formula  space group  case  theory  remark  result
Cs2Zn3Cd5P2As4  Fmm2  -  WC  doubtful: it includes the strain energy of another functional's geometry  formation enthalpy -0.24 eV per atom
zincblende GaP  F-43m  Cl atom occupying a P lattice site (Cl_{P}), 1 of 16 replaced  SevenNet-0 (machine-learned potential)  -  substitutional energy -0.03 eV
antifluorite Mg2Si  -  (111) surface, 3.7 Å slab  r2SCAN  -  E_vac − E_CBM 2.50 eV
YHf2Zr3N6  C2/m  (100) surface, 6.9 Å film  r2SCAN  -  average DOS within approximately ±0.2 eV of the Fermi level 0.253 states/eV per atom
Sc2SbTe  R-3m  Zr substituting for Sc, 1 in 14  optB86b-vdW  doubtful: it includes the strain energy of another functional's geometry  substitutional energy 1.05 eV
LaCu3Ge2  P63/mmc  -  vdW-DF2  -  average DOS within approximately ±0.4 eV of the Fermi level 0.410 states/eV per atom
monoclinic La2Pd4Pt2Ga  C2/m  -  r2SCAN  -  calculated energy gap 0.00 eV
Ca2PtAuN  P4/mmm  neutral N vacancy, 30-atom cell, from the pure elements  r2SCAN+SOC  -  E_form 1.33 eV
rock-salt HfC  Fm-3m  Sb substituting for Hf, 1 in 16  TM  -  average DOS within approximately ±0.4 eV of the Fermi level 0.166 states/eV per atom
orthorhombic BeZn4Se3Te2  Imm2  (100) surface, 6.1 Å slab  HSE06  -  calculated lowest direct bandgap 2.530 eV
tetragonal HfRh4NiZn2  P4/mmm  neutral Zn vacancy (V_{Zn}) (site 2 of 2), 32-atom simulation cell  PBEsol+DMFT  -  max. long-lived d moment (PM state) 0.600 Bohr magnetons; largest instantaneous d-shell magnetic moment 1.173 Bohr magnetons
orthorhombic GaAl2B2N5  Imm2  -  B1WC  -  calculated largest spacing between adjacent energy levels near the Fermi level 3.946 eV; calculated energy gap between occupied and unoccupied states 3.946 eV
hexagonal V2ZnN  P63/mmc  (10-10) surface, 9.9 Å slab  HSE06  -  vacuum work function 4.11 eV
Sc4Ag2ZnGa  R-3m  (11-20) surface, 7.1 Å film  r2SCAN  -  average nearest-neighbor distance 2.832 Å; geometric slab thickness excluding atomic radii 5.063 Å; minimum atomic pair distance r_min 2.755 Å
monoclinic Mg8Rh2Au  C2/m  -  BEEF-vdW  -  average DOS within approximately ±0.4 eV of the Fermi level 0.358 states/eV per atom
hexagonal Mg3Y3IrZn2  P-62m  (10-10) surface, 18.5 Å slab  r2SCAN  -  vacuum work function 3.03 eV
orthorhombic SrAs  Immm  (100) surface, 11.4 Å slab  HISS  -  calculated energy gap 0.56 eV
triclinic Cs6Pt3CP5  P1  dopants on nearby sites  WC  doubtful: it includes the strain energy of another functional's geometry  energy change ΔE on forming the pair from isolated defects -1.665 eV
monoclinic TiTaO4  P21/c  (010) surface, 9.4 Å slab  r2SCAN+rVV10  -  maximum atom-resolved spin moment 0.699 Bohr magnetons
Zr2TiSn  P4/mmm  Ta substituting for Zr, 1 in 16  GAM  -  average DOS within approximately ±0.4 eV of the Fermi level 1.306 states/eV per atom
hexagonal Sc3RuAl3Sn2  P-62m  W atom occupying a Sc lattice site (W_{Sc}), 1 of 9 replaced  OFR2  -  average DOS within approximately ±0.4 eV of the Fermi level 0.334 states/eV per atom
tetragonal CaLa2Cu3  P4/mmm  (110) surface, 10.0 Å slab  LDA  -  vacuum work function 2.99 eV
rhombohedral ordered Cd0.5Zn0.5Se0.75Te0.25  R3m  (11-20) surface, 4.2 Å slab  HSE06  -  surface formation energy 0.22 J/m²
monoclinic ordered Mg0.5Cd0.25Hg0.25Se  Cm  -  PBEsol  -  m_e* 0.11 m₀